| formula | space group | system | functional | remark | result | experiment |
|---|---|---|---|---|---|---|
| Cd5SSe4 | R3m | - | DFT-LDA | - | lowest optical-branch frequency at the BZ center (negative for an imaginary mode) 24.74 cm⁻¹ | - |
| Ti3AlN | Pm-3m | at 6 GPa | DFT-LDA | - | lowest optical-branch frequency at the BZ center (negative for an imaginary mode) 130.0 cm⁻¹ | - |
| Sb2Te3 | R-3m | -2% biaxial strain in the (0001) plane | PBE+D3(BJ) | - | lowest optical-branch frequency at the BZ center (negative for an imaginary mode) 51.82 cm⁻¹ | - |
| InGa2SbN4 | P-42m | - | GFN1-xTB (tight binding) | - | lowest optical-branch frequency at the BZ center (negative for an imaginary mode) 70.47 cm⁻¹ | - |
| anti-CdCl2-type Cs2O | R-3m | - | r2SCAN meta-GGA | - | lowest optical-branch frequency at the BZ center (negative for an imaginary mode) 52.08 cm⁻¹ | - |
| In6P5As | C222 | - | DFT (PBE) | - | lowest optical-branch frequency at the BZ center (negative for an imaginary mode) 57.46 cm⁻¹ | - |
| Sn5C3 | P-43m | - | PET-OMat-S (machine-learned potential) | - | lowest optical-branch frequency at the BZ center (negative for an imaginary mode) 68.19 cm⁻¹ | - |
| Mg2GaAl3O8 | Cm | - | MACE-MPA-0+D3(BJ) (machine-learned potential) | - | lowest optical-branch frequency at the BZ center (negative for an imaginary mode) 132.6 cm⁻¹ | - |
| CdZnGe2O6 | R3 | - | MACE-MPA-0 (machine-learned potential) | - | lowest optical-branch frequency at the BZ center (negative for an imaginary mode) 85.43 cm⁻¹ | - |
| ZrTi3S8 | Cmmm | - | GFN1-xTB (tight binding) | doubtful: it relaxed to a cell whose proportions differ from the given one's by over 8% | lowest optical-branch frequency at the BZ center (negative for an imaginary mode) 17.18 cm⁻¹ | - |
| monoclinic NiP2 | C2/c | -0.8% biaxial strain in the (100) plane | MACE-MPA-0+D3(BJ) (machine-learned potential) | - | lowest optical-branch frequency at the BZ center (negative for an imaginary mode) 166.7 cm⁻¹ | - |
| fluorite-type LuH2 | Fm-3m | -1% biaxial strain in the (111) plane | DFT (PBEsol) | - | lowest optical-branch frequency at the BZ center (negative for an imaginary mode) 1004 cm⁻¹ | - |
| L10 FeNi | P4/mmm | -1% biaxial strain in the (001) plane | PET-OMat-S (machine-learned potential) | - | lowest optical-branch frequency at the BZ center (negative for an imaginary mode) 203.3 cm⁻¹ | - |
| InSbSeTe2 | Cm | - | PET-OMat-S (machine-learned potential) | - | lowest optical-branch frequency at the BZ center (negative for an imaginary mode) 11.69 cm⁻¹ | - |
| InAlPAs | R3m | +3% biaxial strain in the (0001) plane | GFN1-xTB (tight binding) | - | lowest optical-branch frequency at the BZ center (negative for an imaginary mode) 23.96 cm⁻¹ | - |
| hexagonal La2O3 | P-3m1 | -4.5% biaxial strain in the (11-20) plane | DFT (PBEsol) | - | lowest optical-branch frequency at the BZ center (negative for an imaginary mode) 112.4 cm⁻¹; one-third of the trace of the high-frequency dielectric tensor 4.999; orientationally averaged refractive index in the long-wavelength limit 2.236 | unstrained La2O3 (P-3m1): electronic permittivity 4 (from refractive index squared), refractive index 1.89 (at 2000 nm) |
| Ga2B2PSb3 | R3m | - | MACE-MPA-0 (machine-learned potential) | - | lowest optical-branch frequency at the BZ center (negative for an imaginary mode) 44.19 cm⁻¹ | - |
| Mg3AlGaO6 | R3m | - | SevenNet-l3i5 (machine-learned potential) | - | lowest optical-branch frequency at the BZ center (negative for an imaginary mode) 77.93 cm⁻¹ | - |
| LaAg5 | P6/mmm | - | MACE-MPA-0 (machine-learned potential) | - | lowest optical-branch frequency at the BZ center (negative for an imaginary mode) 24.48 cm⁻¹ | - |
| AgIn4AuSn4 | C2 | - | PET-OMat-S (machine-learned potential) | - | lowest optical-branch frequency at the BZ center (negative for an imaginary mode) 27.56 cm⁻¹ | - |
| InFeCrO4 | R3m | - | PET-OMat-S (machine-learned potential) | - | lowest optical-branch frequency at the BZ center (negative for an imaginary mode) 84.80 cm⁻¹ | - |
| Bi2ScAlO6 | P-6m2 | - | MACE-MPA-0 (machine-learned potential) | - | lowest optical-branch frequency at the BZ center (negative for an imaginary mode) 47.85 cm⁻¹ | - |
| LiNa5S6 | Amm2 | - | PET-MAD-S 1.6 (machine-learned potential) | - | lowest optical-branch frequency at the BZ center (negative for an imaginary mode) 30.55 cm⁻¹ | - |
| MoAl | Cmmm | +4.5% uniaxial strain along [100], other dimensions held | PET-OMat-S (machine-learned potential) | - | lowest optical-branch frequency at the BZ center (negative for an imaginary mode) 85.24 cm⁻¹ | - |
| In2Ga2SSe3 | P3m1 | - | PBEsol+D3 | - | lowest optical-branch frequency at the BZ center (negative for an imaginary mode) 20.49 cm⁻¹ | - |
| TiSiO4 | P-421m | - | MACE-MPA-0 (machine-learned potential) | - | lowest optical-branch frequency at the BZ center (negative for an imaginary mode) 164.9 cm⁻¹ | - |
| CsAuAgCl3 | Ama2 | - | DFT (PBE) | - | lowest optical-branch frequency at the BZ center (negative for an imaginary mode) 16.08 cm⁻¹; one-third of the trace of the high-frequency dielectric tensor 3.033 | - |
| HfZrN2 | P4/mmm | +3% biaxial strain in the (001) plane | DFT (PBEsol) | - | lowest optical-branch frequency at the BZ center (negative for an imaginary mode) 164.5 cm⁻¹ | - |
| WMo3S5Se3 | Pm | +6.75% shear strain between [010] and [001] | GFN1-xTB (tight binding) | doubtful: it relaxed to a cell whose proportions differ from the given one's by over 8% | lowest optical-branch frequency at the BZ center (negative for an imaginary mode) 16.50 cm⁻¹ | - |
| Cs2ClBr | P4/mmm | +3.6% biaxial strain in the (001) plane, other dimensions held | DFT-LDA | - | lowest optical-branch frequency at the BZ center (negative for an imaginary mode) 32.42 cm⁻¹ | - |
| Cr3GaO | Pm-3m | at 10 GPa | vdW-DF-cx | - | lowest optical-branch frequency at the BZ center (negative for an imaginary mode) 27.21 cm⁻¹ | - |
| Au2CuSn3 | P63/mcm | - | DFT (PBE) | - | lowest optical-branch frequency at the BZ center (negative for an imaginary mode) 39.29 cm⁻¹ | - |